DFT results

formula  space group  method  result
GdPt2Si (gadolinium platinum silicide)  Pnma  r²SCAN  density of states at the Fermi level 0.36 per eV per atom
MnO7P2Rb  P21/c  r²SCAN+U  b-axis hole effective mass 3.4 m_0; effective hole mass parallel to a 10 m_0; hole effective mass perpendicular to the ab plane 49 m_0
Ag7InF12 (silver indium fluoride)  R-3  HSE  calculated Eg (one spin channel) 2.98 eV
Cs2RbMn2F7 (cesium rubidium manganese fluoride)  I4/mmm  r²SCAN+U  elastic modulus c11 86.8 GPa; elastic modulus c12 32.3 GPa; elastic modulus c13 26.4 GPa; elastic modulus c33 69.7 GPa; elastic modulus c44 12.9 GPa; elastic modulus c66 27.8 GPa
ordered TaGa0.5Al0.5  Cmcm  r²SCAN  R(450 nm) 50 %; R(550 nm) 52 %; R(633 nm) 54 %; R(650 nm) 54 %
intermetallic BaLaIr  P-3m1  r²SCAN+rVV10  formation enthalpy -0.4 eV/atom
intermetallic LaAg3In2  Cmmm  r²SCAN  bulk modulus B 77 GPa
CsTlMoBr6 (cesium thallium molybdenum bromide)  P-31c  HSE  calculated minimum vertical gap between the valence and conduction bands 1.46 eV
PdC10N2H10Cl2  P-1  r²SCAN+rVV10 shifted to the HSE06 gap  refractive index for 589 nm light polarised at an angle of 39° to the b-axis 1.68; 589 nm refractive index for polarization 38° off the c-axis 1.97; principal refractive index at 589 nm (52° from a) 2.00
intermetallic Ta6FeRu  I4/mmm  r²SCAN+SOC  magnetocrystalline anisotropy constant -1.12 MJ/m³; magnetocrystalline anisotropy energy -0.92 meV per magnetic atom
MnNpBr5 (manganese neptunium bromide)  C2/c  r²SCAN+U  distance between the nearest manganese and bromine atoms 2.52 angstrom; distance between the nearest neptunium and bromine atoms 2.90 angstrom
C4H8CuF2N2O2  P21/c  r²SCAN+rVV10  mean N Bader volume 13.9 Å3; mean H Bader volume 3.7 Å3; mean Cu Bader volume 9.2 Å3; mean C Bader volume 10.4 Å3; mean O Bader volume 16.1 Å3; mean F Bader volume 14.9 Å3